First-principles data

LAK on r2SCAN geometries run on ZnTe (space group F-43m) doped with 5.6×10²⁰ cm⁻³ Al occupying 3.12% of the Zn sublattice, periodic doping, neutral charge state, lattice vectors held at pristine r2SCAN+rVV10 values, SOC off (remark: the same calculation in HSE06 missed its lab check) finished: calculated Δ(E_C − E_V) on doping for the host-like band edges = -0.034 eV
r²SCAN run on zinc-blende GaP (F-43m), interstitial bromine diffusion, path: the lowest for long-range travel, charge +1 (remark: not checked against measurements) finished: migration barrier at a hydrostatic volumetric strain of -1.5% = 1.063 eV, migration barrier at a hydrostatic volumetric strain of +1.5% = 0.994 eV, activation energy for migration in the most favorable orientation, (001) biaxial strain of -2% = 0.891 eV, activation energy for migration in the most favorable orientation, (001) biaxial strain of +2% = 0.897 eV, migration energy at -1% strain under uniaxial stress along [110], most favorable orientation = 1.058 eV, migration energy at +1% strain under uniaxial stress along [110], most favorable orientation = 1.066 eV
ωB97M-V//ωB97X-D3(BJ) run on Nb(CH3O)5···Cl pre-reaction complex for gas-phase abstraction leading to Nb(CH3O)4(HCHO) + HCl, 2S+1 = 2 (remark: not checked against measurements) finished: relative enthalpy ΔH at 298 K (isolated reactants taken as zero) = -82.6 kJ/mol
r2SCAN on r2SCAN+rVV10 geometries run on freestanding HfO2 membrane with (001) faces and 6 cation layers, derived from the monoclinic P21/c polymorph, 1 Zr (on Hf) per 53 Å² 2×1 cell, clean faces, dopants at the film centre (remark: not checked against measurements) finished: solution energy (taking up monoclinic ZrO2 and giving off monoclinic HfO2) = 0.002 eV per Zr, magnitude of the change in the vacuum-level step ΔE_vac due to doping = 0.01 eV
r²SCAN run on AlP (F-43m) with Te on 6.25% of the P sites (1.5×10²¹ cm⁻³), periodic array of neutral dopants, at the undoped r2SCAN lattice, no spin-orbit coupling (remark: the same calculation in HSE06 missed its lab check) finished: E_F − E_V = 2.380 eV, electron Drude effective mass = 0.441 m_0, unscreened plasma frequency = 2.18 eV
r2SCAN+rVV10 run on a single Ru adatom on Co(0001) with a quarter monolayer of I (remark: this method missed its lab check on metal adatoms; the added element's arrangement is assumed) finished: adsorption energy relative to the free atom (negative = bound) = -5.065 eV
r2SCAN on HSE06 geometries run on baddeleyite-type HfO2, nitrogen replacing oxygen adjacent to yttrium replacing hafnium, charge +3, spin 1/2, on the O site with 3 Hf at a mean 2.08 Å, about C1 symmetry, nucleus: O with 1 N at 1.36 Å and 3 Hf at 2.26 to 2.36 Å, 1.36 Å from the atom with the most spin (remark: in a test radical the isotropic part was over 25% off the all-electron value) finished: ¹⁷O hyperfine coupling (A_xx + A_yy + A_zz)/3 = -21.3 MHz, ¹⁷O dipolar hyperfine coupling T (A∥ = a_iso + 2T) = -21.8 MHz
DFT-LDA run on an antiparallel bilayer of CdCl2 on HfSe2 sliding from AbC AcB to AbC BaC stacking, sites lettered from the bottom, anions in capitals, strained to a common lattice (remark: not checked against measurements; the LDA lacks long-range dispersion) finished: interlayer adhesion energy in AbC AcB stacking = 8.89 meV Å⁻²